Calculated properties

- homogeneous gas reaction ScBr3 + SiHCl → Sc(SiHBrCl)Br2 (bond insertion): ωB97M-V//ωB97X-D3(BJ) (remark: this method missed its lab check on transition metals' reaction enthalpies; a species has a lower isomer; the bond is only partly broken in the product) reaction enthalpy at 298 K -128.3 kJ/mol, Gibbs energy of reaction at 100 °C and 1 bar -69.2 kJ/mol, Gibbs energy of reaction at 200 °C and 1 bar -52.8 kJ/mol, Gibbs energy of reaction at 300 °C and 1 bar -36.4 kJ/mol, Gibbs energy of reaction at 400 °C and 1 bar -20.2 kJ/mol